Calculated properties

When a (041)-oriented Ni4YSi surface (Cmmm) (treated as non-magnetic) is calculated with r2SCAN, the specific surface energy is 1.99 J m⁻².

When the (10-11) surface of Ba2BN2Br (R-3m) is calculated with r2SCAN+rVV10, the specific surface energy is 0.61 J m⁻².

When a (11-2)-oriented Pt7Rh16Ge surface (Cm) is calculated with r2SCAN, the specific surface energy is 2.31 J m⁻².

When a (110)-oriented Ge2ON2 surface (Cmc21) is calculated with r2SCAN, the specific surface energy is 1.50 J m⁻².

We ran r2SCAN on a (210)-oriented Fe4NbMg surface (F-43m) and found that its specific surface energy is 2.34 J m⁻².

We ran r2SCAN+rVV10 on a (001)-oriented Bi4Sc5As surface (I4/mmm) and found that its specific surface energy is 0.59 J m⁻².

We ran r2SCAN+rVV10 on the (100) facet of jadeite (AlNaSi2O6) (C2/c) and found that its specific surface energy is 1.31 J m⁻².

When a (110)-oriented ordered ZnSe0.5S0.5 surface (I-42d) is calculated with r2SCAN, the specific surface energy is 0.48 J m⁻².